DFT results

crystal, case, method, remark, result
4-layer GaSe stack in AbbA BccB CbbC AccA stacking order, "site letters run upward through the stack, cations lowercase and anions uppercase", r2SCAN+rVV10, -, spacing between the facing atomic planes of layers 1 and 2 (from the bottom) 3.307 Å; spacing between the facing atomic planes of layers 2 and 3 (from the bottom) 3.328 Å; spacing between the facing atomic planes of layers 3 and 4 (from the bottom) 3.307 Å
a 6-layer stack of BN in Ab Ca Bc Ca Ab Bc stacking, "sites lettered from the bottom, anions in capitals", LDA, not checked against measurements, spacing between the facing atomic planes of layers 1 and 2 (from the bottom) 3.228 Å; spacing between the facing atomic planes of layers 2 and 3 (from the bottom) 3.229 Å; spacing between the facing atomic planes of layers 3 and 4 (from the bottom) 3.229 Å; spacing between the facing atomic planes of layers 4 and 5 (from the bottom) 3.233 Å; spacing between the facing atomic planes of layers 5 and 6 (from the bottom) 3.228 Å